Calculated properties

crystal & case & functional & remark & Zr 3d5/2 core-level shift with respect to the substrate line [eV] \\
\hline
bare monoclinic-phase ZrO$_{2}$ (-111) substrate & surface Zr atom (bonded to 6 O, and to O of the adsorbate; 1.4 Å below the adsorbate-free surface's top heavy atom; one of 3 alike) beside intact adsorbed Mo(CO)6, coverage 0.75 per nm² & HSE06 ΔSCF on r²SCAN+rVV10 geometries & its lab check passed, but had no case like this; less sure, as electrons probably drifted into a level that the hole pulls down; less sure for a transition metal in a compound & 0.05 \\